Co4Sc3Cr2V3O16 [P2_1]
functional: HSE06
theoretical least direct gap: 2.72 eV